DFT results

C on Si's site next to interstitial F in diamond cubic Si (space group Fd-3m) (charge 0, spin 1/2, about Cs symmetry, nucleus: Si with 1 F at 1.83 Å, 1 C at 1.95 Å and 2 Si at 2.38 to 2.39 Å, with the most spin) was studied in PBEsol on HSE06 geometries (remark: this charge is never the stable one; probably depends on the cell's size; the isotropic part lacks core polarization), where its Si-29 contact hyperfine constant equals -106 MHz and its ²⁹Si anisotropic hyperfine parameter b (with A∥ = a + 2b) equals -12.1 MHz.

C$_{Si}$ in β-silicon nitride (charge -3, spin 1/2, about C1 symmetry, nucleus: Si with 4 N at 1.72 to 1.77 Å, 2.92 Å from the atom with the most spin) was studied in HSE06 (remark: this charge is never the stable one; the isotropic part lacks core polarization), where its Si-29 contact hyperfine constant equals -24.3 MHz and its ²⁹Si anisotropic hyperfine parameter b (with A∥ = a + 2b) equals -2.36 MHz.

Within PBEsol on HSE06 geometries, C on Si's site next to a vacancy of Si in 4H-SiC (space group P63mc) (4H polytype, charge -3, spin 1/2, on the hexagonal site of Si and the quasi-cubic site of Si, about Cs symmetry, nucleus: Si with 4 C at 1.86 to 1.92 Å, 1.88 Å from the atom with the most spin, mean of 2 alike) (remark: the isotropic part lacks core polarization) is found to have a Si-29 contact hyperfine constant of 28.3 MHz and a ²⁹Si anisotropic hyperfine parameter b (with A∥ = a + 2b) of 0.77 MHz.

The (Mg$_{Si}$ + B$_{Si}$) complex in low quartz (silica) (charge -2, spin 1/2, about C1 symmetry, nucleus: Si with 4 O at 1.59 to 1.62 Å, 3.48 Å from the atom with the most spin) was studied in r²SCAN on HSE06 geometries (remark: the isotropic part lacks core polarization), where its Si-29 contact hyperfine constant equals 2.81 MHz and its ²⁹Si anisotropic hyperfine parameter b (with A∥ = a + 2b) equals -0.46 MHz.

H$_{i}$ in sinoite (disilicon dinitride oxide) (charge 0, spin 1/2, about Cs symmetry, nucleus: Si with 1 O at 1.62 Å and 3 N at 1.72 to 1.73 Å, 2.87 Å from the atom with the most spin, mean of 2 alike) was studied in r²SCAN on HSE06 geometries (remark: this charge is never the stable one; the isotropic part lacks core polarization), where its Si-29 contact hyperfine constant equals -1.55 MHz and its ²⁹Si anisotropic hyperfine parameter b (with A∥ = a + 2b) equals -0.56 MHz.

A vacancy of Ge next to interstitial F in zinc-blende SiGe (space group F-43m) (an ordered alloy, charge -1, spin 1, about Cs symmetry, nucleus: Si with 4 Ge at 2.40 to 2.42 Å, 2.42 Å from the atom with the most spin, mean of 2 alike, the higher in isotropic coupling's size of 2 such) was studied in PBEsol on HSE06 geometries (remark: the isotropic part lacks core polarization), where its Si-29 contact hyperfine constant equals -9.71 MHz and its ²⁹Si anisotropic hyperfine parameter b (with A∥ = a + 2b) equals -2.53 MHz.